1. a-Hf2Si2O5N2, reaction Si-O + H2 → Si-H + H-O of one molecule with one Si-O bond, at one 1.64 Å bond picked for a low transition state, with the attacked Si bonded to 3 O and 1 N, and the leaving O to 1 Si and 2 Hf at angles of 90° and 138° to the bond, before the molecule comes: r2SCAN+rVV10 (remark: a learned potential made the glass) Bader charge of the attacked Si 3.18 e, Bader charge of the leaving O -1.52 e
2. amorphous silicon oxycarbide with 9% C and no H (modelled as Si42C10O64), reaction Si-O + CH3OH → Si-OCH3 + H-O of one molecule with one Si-O bond, at one 1.63 Å bond picked as typical, with the attacked Si bonded to 4 O, and the leaving O to 2 Si at an angle of 134° to the bond, in the product: r2SCAN+rVV10 (remark: the glass is a bond-switching model) Bader charge of the attacked Si 3.26 e, Bader charge of the leaving O -1.50 e, Bader charge of the molecule's O -1.39 e, Bader charge of the transferred H 0.68 e
3. hydrogenated amorphous silicon, with 10% H (modelled as H12Si108), reaction Si-Si + CH3OH → Si-OCH3 + H-Si of one molecule with one Si-Si bond, at one 2.45 Å bond picked for a low transition state, with the attacked Si bonded to 1 H and 3 Si, and the leaving Si to 4 Si at angles of 109°, 119° and 122° to the bond, before the molecule comes: r2SCAN+rVV10 (remark: a learned potential made the glass) Bader charge of the attacked Si 0.44 e, Bader charge of the leaving Si 0.04 e
4. hydrogenated amorphous silicon carbide (SiC:H) with 42% H (modelled as Si40C44H60), reaction Si-CH3 + CH3OH → Si-OCH3 + CH4 of one molecule with one Si-CH3 bond, at one 1.86 Å bond picked as typical, with the attacked Si bonded to 4 C, and the leaving C to 3 H and 1 Si at angles of 107°, 113° and 114° to the bond, before the molecule comes: r2SCAN+rVV10 (remark: the glass is a bond-switching model) Bader charge of the attacked Si 2.75 e, Bader charge of the leaving C -0.76 e
5. BSG (Si30B8O72, B:Si = 4:15), reaction Si-O + NH3 → Si-NH2 + H-O of one molecule with one Si-O bond, at one 1.63 Å bond picked for a low transition state and for a low product, with the attacked Si bonded to 4 O, and the leaving O to 1 B and 1 Si at an angle of 137° to the bond, in the product: r2SCAN+rVV10 (remark: the glass is a bond-switching model) Bader charge of the attacked Si 3.23 e, Bader charge of the leaving O -1.48 e, Bader charge of the molecule's N -1.63 e, Bader charge of the transferred H 0.65 e
6. OSG (SiCOH) with one methyl group per three Si atoms (modeled as Si30C10O55H30), reaction Si-CH3 + H2S → Si-SH + CH4 of one molecule with one Si-CH3 bond, transition structure for one typical scissile bond (originally 1.84 Å), attack at Si bearing 3 O and 1 C, leaving-group C attached to 3 H and 1 Si at 107°, 113° and 114° to the intact bond: r2SCAN+rVV10 (remark: the glass is a bond-switching model) Bader charge of the attacked Si 3.14 e, Bader charge of the leaving C -0.60 e, Bader charge of the molecule's S -0.52 e, Bader charge of the transferred H 0.19 e
7. amorphous SiOCN with 11 at.% H (Si40O40N18C10H14 model), reaction Si-C + H2S → Si-SH + H-C of one molecule with one Si-C bond, at one 1.86 Å bond picked as typical, with the attacked Si bonded to 2 O, 1 N and 1 C, and the leaving C to 2 H and 2 Si at angles of 109°, 110° and 112° to the bond, at the transition state: r2SCAN+rVV10 (remark: the glass is a bond-switching model) Bader charge of the attacked Si 3.08 e, Bader charge of the leaving C -1.14 e, Bader charge of the molecule's S -0.53 e, Bader charge of the transferred H 0.12 e
8. amorphous hydrogenated silicon carbonitride (a-SiCN:H) containing 21 at.% hydrogen (Si46N32C26H28 model), reaction Si-H + H2 → Si-H + H2 of one molecule with one Si-H bond, at one 1.49 Å bond picked for a low transition state, with the attacked Si bonded to 1 H, 1 N and 2 C, and the leaving H to 1 Si, with the molecule beside it, before it reacts: r2SCAN+rVV10 (remark: the glass is a bond-switching model) Bader charge of the attacked Si 2.63 e, Bader charge of the leaving H -0.67 e, Bader charge of the molecule's attacking H 0.00 e, Bader charge of the transferred H 0.00 e